{"formula": "WMnPd14", "sg": "P4/mmm", "case": "neutral tungsten-on-palladium antisite defect (site 3 of 5), supercell of 32 atoms", "xc": "r²SCAN", "density of states within about 0.4 eV of the Fermi level [states/eV per atom]": 0.786, "spin polarisation near the Fermi level [%]": 0.18, "net spin moment of the cell [μB]": 8.407, "largest spin moment on one atom [μB]": 4.253}
{"formula": "Hf4AlC2Se(11-20) surface", "sg": "P-6m2", "case": "8.3 Å slab", "xc": "r²SCAN+SOC", "density of states within about 0.2 eV of the Fermi level [states/eV per atom]": 0.482}